Computed values

crystal & symmetry & theory & result \\
\hline
TaSi (tantalum silicide) & Pnma & r2SCAN meta-GGA & density 11.43 g/cm3; mean distance to the closest neighbouring atom 2.495 angstrom; cell length a 6.408 angstrom; b 3.826 angstrom; cell length c 4.953 angstrom; average distance d_avg from Ta to the 7 nearest atoms 2.638 angstrom \\
Ti6CN2 & P-31m & DFT (PBEsol) & density 4.898 g/cm3; mean distance to the closest neighbouring atom 2.075 angstrom; cell length a 5.173 angstrom; cell length c 4.787 angstrom; average distance d_avg from Ti to the 3 nearest atoms 2.079 angstrom \\